DFT results

[MACE-MPA-0+D3(BJ) (machine-learned potential)] K2TaNbO6 (R3m): energy of formation = -2.77 eV per atom
[DFT-PBE] Sn2S3Te (R-3m): energy of formation = -0.29 eV per atom
[DFT (LDA)] C2As2Te (P-3m1), free-standing 2D crystal, 1L nanosheet: work function = 4.65 eV
[DFT (r2SCAN)] MgZnO2 (R3m), neutral Zn vacancy, 28-atom cell: net spin moment of the cell = 2 μB, largest spin moment on one atom = 0.300 μB
[DFT-PBEsol] cubic AlN (F-43m): calculated widest gap near the Fermi level = 3.184 eV, calculated gap between filled and empty levels = 3.184 eV [lab value: band gap 5.4 eV (zincblende, 298 K)]
[AM05] MoAl5 (P6_322), neutral Al vacancy defect (Vac(Al)) (site 2 of 3), supercell of 48 atoms, under molybdenum-rich conditions (remark: doubtful: it includes the strain energy of another functional's geometry): defect formation energy = 1.95 eV
[rev-vdW-DF2] TiTaTe4 (P-3m1), Hf substituting for Ti (Hf(Ti)), site fraction 1/4: density of states within about 0.4 eV of the Fermi level = 0.546 states/eV per atom
[DFT-PBEsol] TaNb3N4 (P-6m2): density of states within about 0.2 eV of the Fermi level = 0.193 states/eV per atom
[DFT (r2SCAN)] RbLaO2(11-20) surface (R-3m), film 7.5 angstroms in thickness: electron affinity = 0.74 eV
[DFT-PBEsol] ZrTiSi4 (Amm2): volume = 15.1 Å³ per atom
[DFT-PBE] O3-NaTiO2(11-20) surface (R-3m), film 4.5 angstroms in thickness: surface energy = 1.04 J/m²
[MACE-MPA-0 (machine-learned potential)] BaPbTi2O6 (I4mm), neutral O vacancy defect (Vac(O)) (next to 1 Ti), 30-site supercell, all Δμ = 0 relative to the elemental phases (remark: doubtful: it relaxed to a cell whose proportions differ from the given one's by over 8%): defect formation energy = 5.10 eV
[PW91] Ni3Fe(100) surface (Pmmn), film 8.0 angstroms in thickness: net moment = 1.20 μB per atom
[DFT-PBE] Ga2Al2P3As (R3m), (11-20) surface, 5.9 Å film: electron affinity = 4.98 eV
[DFT-PBE] SnSeTe, I substituting for Se (I(Se)) in a sheet, 25% I doping (remark: doubtful): work function = 5.06 eV
[DFT-PBEsol] TiNbC2(110) surface (P4/mmm), film 6.6 angstroms in thickness: work function = 3.76 eV
[RPBE] rock-salt HfN(001) surface (Fm-3m), film 9.0 angstroms in thickness: work function = 1.98 eV [lab value: HfN (Fm-3m): work function 3.7 eV]
[DFT (r2SCAN)] NiCu2(110) surface (Immm), film 10.2 angstroms in thickness (remark: doubtful: it includes the strain energy of another functional's geometry): surface energy = 1.75 J/m²
[DFT (r2SCAN)] NbFeP (F-43m): lattice constant a = 5.527 Å
[DFT (LDA)] Hg2SO4 (P2/c), neutral Hg vacancy defect (Vac(Hg)), 28-site supercell, all Δμ = 0 relative to the elemental phases (remark: doubtful: it includes the strain energy of another functional's geometry): defect formation energy = 2.09 eV
[WC] PdAuSn8 (C222): density of states within about 0.2 eV of the Fermi level = 0.419 states/eV per atom
[PBE+D3(BJ)] W3MoS6Se2 (Cm), sheet, 2 layers: hole mass (harmonic mean over directions) = 0.972 m_e
[SevenNet-0 (machine-learned potential)] InGa2AlO6 (Cm): elastic Debye temperature = 479.1 K
[DFT-PBEsol] PdPtGeSi (Pm): density of states within about 0.4 eV of the Fermi level = 0.286 states/eV per atom
[revPBE] NbWS2Te2 (P3m1), Ta substituting for Nb, 25% Ta (remark: doubtful: the cells may differ in a second way, such as a distortion that only some of them made, so their differences needn't come from the stated change): density of states within about 0.4 eV of the Fermi level = 0.417 states/eV per atom
[rev-vdW-DF2] AsGaSe2Te (Cm), sheet, 1 layer: mean distance to the nearest neighbour = 2.641 Å, height between the outermost atoms = 6.497 Å, lattice constant a = 3.833 Å, lattice constant b = 6.664 Å
[DFT-PBE] Li6CoCl8 (I4/mmm), Zn substituting for Li (Zn(Li)), site fraction 1/12: net spin moment of the cell = 5 μB, largest spin moment on one atom = 2.205 μB
[DFT-PBEsol] ZrSiC2(11-20) surface (P6_3mc), film 6.7 angstroms in thickness: mean distance to the nearest neighbour = 1.905 Å, distance between the film's outermost nuclei = 5.423 Å, shortest distance between two atoms = 1.804 Å
[vdW-DF-C09] PdSe2 (Pa-3), neutral Se vacancy defect (Vac(Se)), supercell of 24 atoms, under palladium-rich conditions (remark: doubtful: it includes the strain energy of another functional's geometry): defect formation energy = 0.82 eV
[DFT-PBEsol] Ta2WMoP4 (Cm): density of states within about 0.4 eV of the Fermi level = 0.401 states/eV per atom
[DFT (r2SCAN)] BSb (F-43m): volume = 18.1 Å³ per atom
[rev-vdW-DF2] Ge2Al2S5 (P-3m1), free-standing 2D crystal, 1L nanosheet: ionization potential = 5.62 eV